{"compound": "clean (100)-oriented TiN surface", "system": "reaction Co(CO)3(NO) → O* + C3CoNO3* at a full inhibitor layer of aniline (bound by aniline → C6H6N* + ½ H2; 4.5 per nm²), less one molecule per cell,, 1.78 nm² slab cell, gas phase at 10 Pa", "method": "transition-state theory on r²SCAN+rVV10", "remark": "not checked against measurements; from a constrained structure, not a true saddle; the top may be a constrained point on the way into the layer; with estimated vibrations", "activation energy for reaction out of the adsorbed state from the Arrhenius equation at 250 °C [eV]": 0.15, "log₁₀ of the Arrhenius prefactor for the surface reaction starting from the adsorbed state, in s⁻¹, at 250 °C": 11.0, "log10 of the forward rate constant from the adsorbed state (s⁻¹) at 250 °C": 9.6, "log10 of the reverse rate constant in s⁻¹ at 250 °C": -2.7, "log10 of the reactive sticking coefficient at 250 °C": -3.1}
{"compound": "amorphous SiO2 with 4.1 OH per nm²", "system": "reaction O-[C3H9Si]* + TiI4 → O-TiI3* + [C3H9Si]I at a full inhibitor layer of (dimethylamino)trimethylsilane (bound by SiMe3(NMe2) + H* → SiC3H9* + C2H7N; 2.8 per nm²), 1.45 nm² cell, gas at 10 Pa", "method": "transition-state theory on HSE06-D3(BJ)//r²SCAN+rVV10", "remark": "not checked against measurements; one patch of a glass that a learned potential made; the slab has a lower form; with estimated vibrations", "log₁₀ of the net reaction rate per surface site (s⁻¹) at 250 °C, side reactions ignored": -18.0, "log₁₀ of the net reaction rate per surface site (s⁻¹) at 400 °C, side reactions ignored": -14.5, "log₁₀ of the net reaction rate per surface site (s⁻¹) at 550 °C, side reactions ignored": -12.2}
{"compound": "bare Cu(111) surface", "system": "reaction Ru(tmm)(CO)3 → Ru(tmm)(CO)2* + CO* (Ru(tmm)(CO)3 = tricarbonyl(trimethylenemethane)ruthenium) at a full inhibitor layer of (dimethylamino)dimethyl(octyl)silane (bound by SiMe2(nOct)(NMe2) → SiC12H28N* + ½ H2; 1.3 per nm²), less one molecule per cell,, 1.48 nm² slab cell, gas phase at 10 Pa", "method": "transition-state theory on r²SCAN+rVV10", "remark": "not checked against measurements; the product can fall back, so it assumes a further step that takes 1 s; with estimated vibrations", "log₁₀ of the net reaction rate per surface site (s⁻¹) at 150 °C, side reactions ignored": 4.1, "log₁₀ of the net reaction rate per surface site (s⁻¹) at 250 °C, side reactions ignored": 2.2, "log₁₀ of the net reaction rate per surface site (s⁻¹) at 350 °C, side reactions ignored": -0.2}
{"compound": "amorphous HfO2 surface with 6.7 F atoms per nm²", "system": "reaction Mo(CO)6 → Mo(CO)5* + CO, 1.19 nm² slab cell, gas phase at 10 Pa", "method": "transition-state theory on r²SCAN+rVV10", "remark": "this method missed its lab check on sticking probabilities; includes a rearrangement of the surface; one patch of a glass that a learned potential made; the slab has a lower form", "log₁₀ of the net reaction rate per surface site (s⁻¹) at 150 °C, side reactions ignored": -6.5, "log₁₀ of the net reaction rate per surface site (s⁻¹) at 250 °C, side reactions ignored": -5.4, "log₁₀ of the net reaction rate per surface site (s⁻¹) at 350 °C, side reactions ignored": -4.7, "log₁₀ of the net reaction rate per surface site (s⁻¹) at 450 °C, side reactions ignored": -4.1}
{"compound": "bare Ru(0001)", "system": "dimethylbis(methylcyclopentadienyl)hafnium adsorbed on a full inhibitor layer of aniline (bound by aniline → C6H6N* + ½ H2; 1.9 per nm²), less one molecule per cell,, 1.57 nm² cell", "method": "transition-state theory on optB88-vdW//r²SCAN+rVV10", "remark": "not checked against measurements; with estimated vibrations", "Arrhenius activation energy of molecular desorption at 250 °C [eV]": 1.66, "base-10 logarithm of the rate constant for desorption of the intact molecule in s⁻¹ at 150 °C": -0.1, "base-10 logarithm of the rate constant for desorption of the intact molecule in s⁻¹ at 250 °C": 3.7, "base-10 logarithm of the rate constant for desorption of the intact molecule in s⁻¹ at 350 °C": 6.3}
{"compound": "bare W(110) surface", "system": "MoCl5 adsorbed on a full inhibitor layer of phenylphosphonic acid (bound by PhPO3H2 → PC6H6O3* + ½ H2; 2.0 per nm²), A = 1.48 nm² per cell", "method": "rev-vdW-DF2//r²SCAN+rVV10", "remark": "not checked against measurements; the adsorbed precursor is ionized, so this holds only at about one per cell", "molecular adsorption energy, E(surface + molecule) − E(surface) − E(molecule) [eV]": -2.24}